Computed values

| Crystal | Space group | Theory | Average volume per atom [Å³/atom] |
|---|---|---|---|
| Au2Mg3Tm | P-62m | DFT-r2SCAN | 20.6 |
| anti-K2NiF4-type Bi2Ca4O | - | DFT-r2SCAN | 26.4 |